Calculated properties

With r2SCAN+U, we obtain for SrCaMnO4 (I4mm) a ΔHf of -2.75 eV per atom.
With Boltzmann equation in r2SCAN, we obtain for rhombohedral BiAlO3 (R3c, rhombohedral) a ratio of coherence conductivity κc to total lattice thermal conductivity κL at room temperature (BTE with the r2SCAN functional) of 12.38 %, a ratio of κL in the most conductive direction to that in the least conductive at room temperature (Boltzmann transport, r²SCAN) of 1.05, a lowest directional κL at room temperature (r2SCAN, phonon BTE) of 4.59 W/(m·K), a r2SCAN BTE mode-averaged phonon linewidth normalized by frequency at room temperature of 3.69 % and a BTE-calculated mean phonon thermal conductivity κph at room temperature using the r²SCAN functional of 4.66 W/(m·K).
Calculations on InSnBr3 (R3c) with HSE06 with spin-orbit coupling where it matters, over all directions yield a me* of 0.89 m₀.
Calculations on Sc3SnN (Pm-3m) with DFT-r2SCAN yield a second-largest principal plasma energy ħω_p as a fraction of the largest of 1, a solar absorption efficiency of a flat surface of 53 %, a luminous transmittance in daylight (200 nm film) of 0.00 %, a plasmonic quality factor −ε1/ε2 at 555 nm of 0.00, an optical reflectance for 555 nm light of 32 % and a difference in %R between polarizations (λ = 555 nm) of 0 points.